Computed values

formula	symmetry	functional	result
MgCdGe2P4	I-4	BEEF-vdW	harmonic mean of the directional hole effective masses 0.251 mₑ
tetragonal potassium sodium copper oxide (KNa2CuO2)	I4/mmm	DFT (PBEsol)	volume per atom 16 Å^3/atom
rhombohedral scandium indium sulfide (Sc3InS6)	R3	r2SCAN meta-GGA	formation energy per atom -1.8 eV/atom
tetragonal Y3Pt2Zn intermetallic	P4/mmm	r2SCAN meta-GGA	formation energy per atom -1.0 eV/atom